DFT results

Crystal; Space group; Theory; Tc (anisotropic Eliashberg + SOC) [K]
TiAl3-type TlPd₃; -; anisotropic Eliashberg theory in PBEsol, with spin-orbit coupling; 0.0
ThTe; Pm-3m; anisotropic Eliashberg theory in PBEsol, with spin-orbit coupling; 0.0